DFT results

Crystal & Symmetry & System & Theory & Result \\
\hline
NiV$_2$F$_{12}$ & P$\bar{1}$ & 2D form, number of layers: 2 & HISS & electron affinity χ 6.8 eV \\
Ba$_4$LaO$_5$ & I4 & (100) face, thickness t = 17.1 Å & vdW-DF3-opt1 & work function 2.5 eV \\